DFT results

crystal; symmetry; case; functional; remark; result
LaPb; I41/amd; -; PBEsol; -; "D(E) averaged from about 0.2 eV below to about 0.2 eV above EF 0.706 states/eV per atom; average vF 5.251 10⁵ m/s"
tetragonal Y2Ni4ZnAs3; #115; neutral Ni monovacancy (site 3 of 3), 30 atoms per supercell, pure elements as reference; LDA; doubtful: it includes the strain energy of another functional's geometry; E_f 0.85 eV
TaCr2; Fd-3m; Pt substituting for Ta, 1 in 8; PBEsol; -; substitution energy E_sub 0.05 eV
monoclinic BeZn3SeTe3(010) surface; #8; t_film = 4.1 Å; r2SCAN; -; ionisation energy 6.01 eV